Q: What does RPBE//rev-vdW-DF2 give for the reaction Hdmap* → dmap* + H* on Ni(111) (Hdmap: 1-dimethylamino-2-propanol, dmap: 1-dimethylamino-2-propoxide)?
A: The transition-state level on the energy profile, with the gas-phase reactant as zero is 1.29 eV.